Computed values

Within r²SCAN, Ga₂Pt₄Ca (space group P4₂/mnm) is found to have a rigidity modulus of 52 GPa and an elastic modulus (E) of 142 GPa. Within r2SCAN+rVV10, HgCdTe₂(001) [P-4m2] [zincblende (100)] on top of Ba₂ZnN₂(001) [I4/mmm] is found to have a separation work of 0.688 J/m^2, a shortest distance across the interface of 2.01 Å and an interfacial dipole energy of 2.30 eV. I41/amd HfSiO4(101) on F-43m ZnS(110) was studied in r2SCAN+rVV10 with HSE06 band edges, where its valence band offset ΔEv (positive if lower in ZnS) equals -1.92 eV and its conduction band offset ΔEc (positive if lower in ZnS) equals 1.97 eV. Within r2SCAN+rVV10 with HSE06 band edges, BiCuS₂(001) [Pnma] covered by BaTiO₃(100) [P4mm] is found to have a valence band offset ΔEv (positive if lower in BiCuS₂) of 0.00677 eV and a conduction band offset ΔEc (positive if lower in BiCuS₂) of 2.09 eV. As₂Te₃(100) [C2/m] on top of BaAgSb(0001) [P6₃/mmc] was studied in r2SCAN+rVV10, where its separation work equals 0.590 J/m^2, its shortest distance across the interface equals 3.37 Å and its interfacial dipole energy equals 2.78 eV. Within a dielectric-dependent hybrid+SOC, β-In0.25Ga1.75O3/β-Al0.25In0.5Ga1.25O3 on β-In0.25Ga1.75O3(−201) is found to have a conduction band offset ΔEc (positive if lower in β-In₀.₂₅Ga₁.₇₅O₃) of 0.0874 eV, a calculated bandgap of β-In₀.₂₅Ga₁.₇₅O₃ of 4.76 eV and a calculated bandgap of β-Al₀.₂₅In₀.₅Ga₁.₂₅O₃ of 4.63 eV. Within r2SCAN+rVV10 with HSE06 band edges, the 2D heterostructure AlOCl/ZrS₂ is found to have a conduction band offset ΔEc (positive if lower in ZrS₂) of 3.67 eV. In(101) on BeO(10−10) (wurtzite structure) was studied in r2SCAN+rVV10, where its vertical distance across the interface equals 3.02 Å.